* Nb2AlC MAX phase [P63/mmc], Pd substituting for Al, 1 in 8: PET-MAD-S 1.6 (machine-learned potential) substitutional energy 0.47 eV